DFT results

Compound  Space group  Theory  Result
hexagonal PtLi  P-6m2  DFT (r2SCAN)  elastic tensor component C11 298 GPa; elastic tensor component C12 127 GPa; elastic tensor component C13 46.1 GPa; elastic tensor component C33 173 GPa; elastic tensor component C44 27.4 GPa
tetragonal Zn2Pd2La  I4/mmm  DFT (r2SCAN)  worst-axis resistivity scaling figure of merit ρ_0 × λ 17.6 ×10⁻¹⁶ Ω m²
CsRb2ThI8  P2/m  r²SCAN+rVV10  number of electrons in occupied 5p states per Cs atom 6.0; centre of gravity of the occupied Cs 5p states with respect to the Fermi energy -8.69 eV; number of electrons in occupied 4p states per Rb atom 6.0; centre of gravity of the occupied Rb 4p states with respect to the Fermi energy -11.20 eV; number of electrons in occupied 6d states per Th atom 2.3; number of electrons in occupied 5f states per Th atom 0.6
rhombohedral RuYF6  R-3  DFT (r2SCAN)  average Bader volume of Y 12.6 Å^3; average Bader volume of Ru 12.3 Å^3; average Bader volume of F 16.0 Å^3
monoclinic (H3O)2SnCl6·8H2O  P21/c  r²SCAN+rVV10  average Bader volume of Sn 12.4 Å^3; average Bader volume of O 18.1 Å^3; average Bader volume of H 1.8 Å^3; average Bader volume of Cl 31.3 Å^3
monoclinic Ge2Nb2O7  P21  DFT (r2SCAN)  number of electrons in occupied 2p states per O atom 4.8; band center ε_2p − E_VBM of occupied O states -3.72 eV
monoclinic ScBr2Cl  C2/m  r²SCAN+rVV10  number of electrons in occupied 3d states per Sc atom 1.5; number of electrons in occupied 4p states per Br atom 5.4; band center ε_4p − E_VBM of occupied Br states -1.52 eV; number of electrons in occupied 3p states per Cl atom 5.4; band center ε_3p − E_VBM of occupied Cl states -2.29 eV
orthorhombic ordered Sr0.5Ca0.5Ni  Amm2  DFT (r2SCAN)  size of the Ca NMR quadrupolar coupling C_Q 2.22 MHz; highest nuclear quadrupole resonance frequency of calcium 0.476 MHz